First-principles data

cubic Mn23C6 [Fm-3m, no. 225] was studied in MS-B86bl (remark: doubtful), where its density of states within about 0.4 eV of the Fermi energy equals 0.803 states/eV per atom, its spin polarisation near the Fermi level equals 3.21 % and its largest local spin magnetic moment μ_spin equals 3.031 μB. Within DFT (PBEsol), the (110) surface of B2 VRu [Pm-3m] (10.5 Å film) is found to have a density of states within about 0.2 eV of the Fermi energy of 1.206 states/eV per atom. The (110) face of orthorhombic Zr5In3 [Fmmm, no. 69] (12.7 Å film) was studied in HSE12, where its computed band gap Eg equals 0.00 eV. A (001) film of Ca2PtAs2 (about 10 Å thick (on the ordered crystal's own axes), with Sb for the outermost As) was studied in DFT (PBEsol), where its work function φ equals 4.66 eV. Within r2SCAN meta-GGA, a substitutional boron impurity at the carbon site (B_C) in tetragonal NiC4N6 [P42/mnm, no. 136] (1 in 16) is found to have a lattice parameter a of 6.647 Å, a cell length c of 7.307 Å, a mean distance between the dopant and its 2 nearest neighbours of 1.328 Å and a relative change in volume per atom of -0.026 %. A neutral magnesium-site vacancy (V_Mg) in rhombohedral Mg2InN [R-3m, no. 166] (28-atom cell, from the pure elements) was studied in optB88-vdW (remark: doubtful: it includes the strain energy of another functional's geometry), where its formation energy E_f equals 3.03 eV. Within r2SCAN meta-GGA, the (100) face of orthorhombic Ta3NbN4 [Imm2, no. 44] (4.4 Å film) is found to have a density of states within about 0.2 eV of the Fermi energy of 0.869 states/eV per atom. tetragonal ZrTi4Co [P4/mmm, no. 123] was studied in HSE06 hybrid DFT, where its density of states within about 0.4 eV of the Fermi energy equals 0.808 states/eV per atom, its spin polarisation near the Fermi level equals 1.40 % and its largest local spin magnetic moment μ_spin equals 1.623 μB. A substitutional palladium impurity at the ruthenium site (Pd_Ru) in tetragonal Nb4VRu [P4/mmm, no. 123] (1 in 4) was studied in AM05, where its density of states within about 0.4 eV of the Fermi energy equals 1.003 states/eV per atom. Within rev-vdW-DF2, ZrSn3Se6Te2 [P1] (remark: doubtful: the cells may differ in a second way, such as a distortion that only some of them made, so their differences needn't come from the stated change) is found to have an E_f of -0.47 eV/atom. cubic TiAuZn2 [F-43m, no. 216] was studied in rev-vdW-DF2, where its density of states within about 0.2 eV of the Fermi energy equals 0.494 states/eV per atom and its mean Fermi velocity ⟨vF⟩ equals 4.019 10⁵ m/s. Within DFT-LDA, a sheet of CaFAt [P4/nmm] (3 layers) is found to have an ionization energy of 6.12 eV. Within DFT-LDA, tetragonal TaVCrCo [I4/mmm, no. 139] is found to have a magnetization M of 0.00 Bohr magnetons per atom. Within r2SCAN meta-GGA, a neutral silver-on-platinum antisite defect (Ag_Pt) in monoclinic Mo9Pt2Ag [P2/m, no. 10] (24-atom cell) is found to have an average outward movement of the atoms coordinating the defect site of 0.011 Å and a maximum change in position of a host atom of 0.014 Å. A neutral nitrogen-site vacancy (V_N) (next to 1 Ga and 3 Si) in orthorhombic Zn3Ga2Si3N8 [Cmm2, no. 35] (32-atom cell) was studied in r2SCAN meta-GGA, where its computed ε(lowest unoccupied) − ε(highest occupied) equals 0.000 eV. trigonal Ag4AlGa [P321, no. 150] was studied in WC, where its computed band gap Eg equals 0.00 eV. The (010) face of orthorhombic MgNiSi [Pnma, no. 62] (5.9 Å film) was studied in TM (remark: doubtful: it includes the strain energy of another functional's geometry), where its surface energy γ equals 1.73 J/m². The (100) face of orthorhombic HfCoGe [Pnma, no. 62] (16.0 Å film) was studied in r2SCAN meta-GGA, where its density of states within about 0.2 eV of the Fermi energy equals 0.661 states/eV per atom. cubic Pd5O8 [F-43m, no. 216] was studied in r2SCAN meta-GGA, where its electron effective mass equals 0.95 m₀. Within DFT-LDA, the (10-11) face of rhombohedral GeSb2Te4 [R-3m, no. 166] (3.7 Å film) is found to have a work function φ of 5.15 eV. Zn substituting for Ga in AgGaSTe [Cc] (1 in 8) was studied in PET-MAD-S 1.6 (machine-learned potential), where its substitutional energy equals 0.03 eV. A neutral oxygen-site vacancy (v_O) (site 4 of 5) in triclinic SrBiVO5 [P-1, no. 2] (32-atom cell, from the pure elements) was studied in r2SCAN meta-GGA, where its formation energy E_f equals 4.73 eV. Within r²SCAN+D3(BJ), triclinic HfSe2I2 [P-1, no. 2] is found to have an electron effective mass of 1.51 m₀. Within MACE-MPA-0+D3(BJ) (machine-learned potential), SrSnS3 [R-3] is found to have a bulk modulus of 56 GPa.